When KHS (space group P21/m) is calculated with DFT-r2SCAN, the E<sub>f</sub> is -0.91 eV per atom. When KHS (R-3m) is measured, the formation enthalpy is -265.1 kJ/mol (298 K).
We ran r2SCAN+rVV10 on Cs2Mn3S4 (space group Ibam) and found that its mass density is 4.00 g/cm³, its ΔE vs. competing phases is -93 meV/atom and its cohesive energy (E<sub>coh</sub>) is 4.04 eV per atom. Measurements on it find a density of 3.83 g/cm³ (orthorhombic, single crystal, pycnometry).